Calculated properties

C2H6 adsorbed on fluorinated rutile SnO2(110), with 4.7 terminal F and 4.7 bridging F per nm², coverage 0.78 per nm², intact
functional: HSE06-D3//r2SCAN+rVV10
remark: not checked against measurements; depends on the slab's thickness
E$_{ad}$ (negative values indicate attraction to the surface): -0.24 eV

(CH$_{3}$)$_{3}$CNH$_{2}$ on PF$_{3}$-precovered Rh(111) (3.0 PF$_{3}$/nm²), in-plane cell area 1.01 nm²
functional: optB88-vdW//rev-vdW-DF2
remark: the same calculation in rev-vdW-DF2 missed its lab check on clean surfaces
adsorption energy, with more negative values meaning stronger binding: -1.84 eV
weakening of adsorption relative to the clean surface (positive if weaker): -0.33 eV